compound	symmetry	case	method	calculated minimum vertical band gap [eV]	experimental value
cubic HfCs2I6	Fm-3m	+3% (110) biaxial strain	r²SCAN	2.521	-
monoclinic HgCd3Te4	Cm	-	GGA-PBEsol	0.219	Cd0.75Hg0.25Te (alloy, F-43m): optical gap = 1.15 eV (film, electrodeposited as x = 0.72, annealed at 300 C with Hg loss, optical absorption)
cubic LaBaLiTeO6	F-43m	-	HSE03	4.659	-
trigonal Zn5Hg3S8	P3m1	-	GGA-PBE	0.491	-
tetragonal AlGaN2	P4/mmm	under biaxial strain of +1.6% in the (001) plane, other dimensions fixed	PBE0@PBE	3.711	-
In2ScGa2AlN6	Cm	-0.5% uniaxial strain along [001]	DFT-LDA	1.488	-
tetragonal AgLi4I5	I4/mmm	-	GGA-PBE	2.697	-
monoclinic AlGaIn2N4	Pm	-	GGA-PBEsol	0.509	-
tetragonal NbLuO4	P-4m2	using the VNbO4 cell parameters	GGA-PBE	1.978	-
rhombohedral BiNa2SbO6	R3	-0.5% (0001) biaxial strain	PBE0@PBE	4.082	-
rhombohedral AlInO3	R-3c	using the LaAlO3 cell parameters	r²SCAN	2.207	-
monoclinic Ga3PAs2	Cm	ε_[010] = -2%, uniaxial	PBE+D3	0.590	-
orthorhombic GeSi2O6	C222	-	r²SCANh	5.960	-
willemite-II Si3N4	I-43d	-	DFT-LDA	4.184	Si3N4 (c (cubic), Fd-3m): band gap = 4.8 eV
trigonal Ga4TeSeS2	P3m1	-	DFT-LDA	0.210	-
tetragonal Na2Si2O5	P4/mmm	-1% (100) biaxial strain	r²SCAN	3.318	-
Sc3InN4	Pm-3m	at 5 GPa	r²SCAN	1.093	-
HfO2	Pca21	-	revTPSS	4.659	HfO2 (phase not stated): smallest direct gap = 5.9 eV
orthorhombic TiHfPb2O6	Pmm2	ε_[010] = +0.75%, uniaxial	r²SCANh	3.523	-
orthorhombic Nb2O5	Pbam	+0.75% (001) biaxial strain	HSE	3.916	unstrained Nb2O5 (orthorhombic, Pbam): band gap = 3.5 eV
monoclinic Mo4SSe3Te4	Pm	ε_[010] = -1.6%, uniaxial	HSE06@PBE	1.350	-
cubic perovskite TiSrO3	-	-	r²SCAN0	4.715	smallest direct gap = 3.75 eV (cubic perovskite)
monoclinic InSc4N5	C2/m	ε_[010] = -1.5%, uniaxial	GGA-PBEsol	1.256	-
tetragonal AlNO4	I-4	-	HSE06@PBE	8.677	-